First-principles data

## C8H4CuN4NiS4 (space group P42/mmc)
r²SCAN+rVV10 results
resistivity × MFP, worst axis: 433 ×10⁻¹⁶ Ω m²
charge-current spin polarization Pj: -38 %

## CaAg2As2 (space group I4/mmm)
r²SCAN results
resistivity × MFP, worst axis: 24.5 ×10⁻¹⁶ Ω m²

## Y2NiSn6 (space group Cmmm)
r²SCAN results
resistivity × MFP, worst axis: 57.8 ×10⁻¹⁶ Ω m²

## WNi3Rh4 (space group Pmma)
r²SCAN results
resistivity × MFP, worst axis: 12.5 ×10⁻¹⁶ Ω m²
charge-current spin polarization Pj: 1 %

## Ag2FeF6 (space group C2/m)
r²SCAN+U results
resistivity × MFP, worst axis: 180 ×10⁻¹⁶ Ω m²
charge-current spin polarization Pj: 100 %

## NbVNi2 (space group P4/mmm)
r²SCAN results
resistivity × MFP, worst axis: 6.86 ×10⁻¹⁶ Ω m²

## ordered Hf0.5Zr0.5Ge (space group Pmc21)
r²SCAN results
resistivity × MFP, worst axis: 47.2 ×10⁻¹⁶ Ω m²

## Au2CuAl (space group P4/mmm)
r²SCAN results
resistivity × MFP, worst axis: 10.5 ×10⁻¹⁶ Ω m²

## NiBiAs (space group P21/c)
r²SCAN results
resistivity × MFP, worst axis: 18.1 ×10⁻¹⁶ Ω m²

## Sc4Mg3Al (space group R-3m)
r²SCAN results
resistivity × MFP, worst axis: 18.9 ×10⁻¹⁶ Ω m²

## Y2CoPt3Al4 (space group P-4m2)
r²SCAN results
resistivity × MFP, worst axis: 30.8 ×10⁻¹⁶ Ω m²

## Sc5IrAl4 (space group P4/mmm)
r²SCAN results
resistivity × MFP, worst axis: 34.9 ×10⁻¹⁶ Ω m²

## La4MgIn (space group C2/m)
r²SCAN results
resistivity × MFP, worst axis: 28.7 ×10⁻¹⁶ Ω m²
charge-current spin polarization Pj: 0.0 %

## Ca5Ga2Al (space group I4/mcm)
r²SCAN results
resistivity × MFP, worst axis: 36.7 ×10⁻¹⁶ Ω m²
charge-current spin polarization Pj: 15 %

## ThGa (space group Pnma)
r²SCAN results
resistivity × MFP, worst axis: 37.8 ×10⁻¹⁶ Ω m²
charge-current spin polarization Pj: 21 %

## CuAgSn (space group Immm)
r²SCAN results
resistivity × MFP, worst axis: 12.0 ×10⁻¹⁶ Ω m²